Simulation summary

Within r2SCAN, defect complex of Al_Ga and H near the interface of amorphous HfO2 on amorphous InGa3Zn2O8 (3.0 Å from interface 1 on the amorphous InGa3Zn2O8 side) (remark: one site in one model; not checked against measurements) is found to have an E_B, positive when bound, relative to interstitial H 4.9 Å deep in amorphous InGa3Zn2O8, E_F = E_VBM of amorphous InGa3Zn2O8 of 0.10 eV, an E_B, positive when bound, relative to interstitial H 4.9 Å deep in amorphous InGa3Zn2O8, E_F at the centre of the amorphous InGa3Zn2O8 gap of 0.10 eV and a binding energy versus interstitial H 4.9 Å into amorphous InGa3Zn2O8, positive if bound, n-type limit with E_F at the a-InGa3Zn2O8 CBM of 0.10 eV.